DFT results

We ran GGA-PBE on AgBiO2 in C2/c and found that its E_f is -0.68 eV atom⁻¹.

We ran r²SCAN on Sc3In2N5 in I4/mmm (remark: doubtful: it includes the strain energy of another functional's geometry) and found that its E_f is -1.29 eV atom⁻¹.